Computed values

We ran DFT-r2SCAN on BaZrWN4 in C2/c and found that its formation energy from the elements is -1.26 eV per atom.
When IrO3 in R-3c is calculated with r2SCAN+rVV10, the theoretical E_g is 0.00 eV.
We ran r2SCAN+rVV10 on a (110)-oriented surface of BaHgSnTe4 in P4/nbm and found that its γ_surf is 0.43 J m⁻².
When MnNiCu2Al2 in P4/mmm is calculated with DFT-r2SCAN, the average volume per atom is 12.6 Å^3/atom.
We ran DFT-r2SCAN on Ru5B2 in P63/mmc and found that its formation energy from the elements is 0.12 eV per atom.
We ran r2SCAN+rVV10 on a (100)-oriented surface of InGaGe2Te in Imma and found that its γ_surf is 0.78 J m⁻².
We ran r2SCAN+rVV10 on Sc3BSe6 in P63/m and found that its theoretical E_g is 0.91 eV.
When Sr2Sb2Te3 in R-3m is calculated with rev-vdW-DF2, the average volume per atom is 39.5 Å^3/atom.
When Zn2Nb2Te5 in Cm is calculated with r2SCAN+rVV10, the total magnetic moment per atom is 0.11 Bohr magnetons per atom.
We ran DFT-r2SCAN on RaBa2HfO5 in P4mm and found that its average volume per atom is 18.3 Å^3/atom.
When Zn3O2(CO3) in P63/mmc is calculated with r2SCAN+rVV10, the formation energy from the elements is -1.40 eV per atom.
We ran DFT-r2SCAN on the (112) surface of Mn2CoSi in P4/nmm and found that its electron work function is 4.50 eV.